Crystal, Symmetry, Method, Lightness in the CIE L*a*b* color space, Redness (a*), Yellowness (b*), "CIE 1976 a,b chroma"
MgZrMo, P4/nmm, r2SCAN, 80, -1, -1, 2
Ba2Pd3In, R-3m, r2SCAN, 74, -4, 3, 5
Sc6SnAs2S3, C2/m, r2SCAN, 68, -1, 3, 4
YIr, Pnma, r2SCAN, 80, 1, 0.00, 1
MgRh2, Cm, r2SCAN, 86, 1, 2, 2
Pd8Pt2Al, C2/m, r2SCAN, 87, 1, 4, 4
ErPtGa, Pnma, r2SCAN, 74, 1, 7, 7
Hf2TiAl, P4/mmm, r2SCAN, 81, 2, 3, 3